Simulation summary

## Sc6CoZn5 in Immm
PET-OMat-S (machine-learned potential) results
remark: without LO-TO splitting
top zone-centre optical mode: 238 cm-1